{"compound": "chalcopyrite LISe", "space_group": "I-42d, No. 122", "method": "r2SCAN with spin-orbit coupling", "energy separation between the valence-band maximum and the split-off band in r2SCAN [eV]": 0.379, "r²SCAN spin-splitting energy ΔE at the VBM [meV]": 0.000, "r²SCAN linear spin-splitting constant α_VBM [eV Å]": 0.08, "Rashba contribution to the spin texture at the valence band edge (r2SCAN) [%]": 0.00, "uniaxial share of the spin texture around the valence band maximum, calculated with r2SCAN [%]": 50}